PBEsol run on ordered In0.5Al0.5P0.25Sb0.75 in P-4m2, no. 115 finished: lowest optical phonon at the zone centre (negative if imaginary) = 42.03 cm⁻¹
MACE-MPA-0 (machine-learned potential) run on intermetallic VRuNiPt in Pmmm, no. 47 finished: lowest optical phonon at the zone centre (negative if imaginary) = 107.6 cm⁻¹
HSE06+D3 run on C4H4O2 in P-1, no. 2 finished: lowest optical phonon at the zone centre (negative if imaginary) = 65.06 cm⁻¹
PBEsol run on intermetallic Ta4IrCu3 in Pmmm, no. 47 finished: lowest optical phonon at the zone centre (negative if imaginary) = 81.71 cm⁻¹
PET-MAD-S 1.6 (machine-learned potential) run on Al6N3As2P in Cm, no. 8 finished: lowest optical phonon at the zone centre (negative if imaginary) = 103.9 cm⁻¹
GFN1-xTB (tight binding) run on ordered Si0.5Ge0.25Sn0.25 in Pmm2, no. 25, +4.5% biaxial strain in the (001) plane finished: lowest optical phonon at the zone centre (negative if imaginary) = 67.41 cm⁻¹
MACE-MPA-0 (machine-learned potential) run on intermetallic MoCo4Al5 in P4/mmm, no. 123 finished: lowest optical phonon at the zone centre (negative if imaginary) = 82.11 cm⁻¹
PBEsol run on intermetallic WNi2Ga in P4/mmm, no. 123 finished: lowest optical phonon at the zone centre (negative if imaginary) = 126.6 cm⁻¹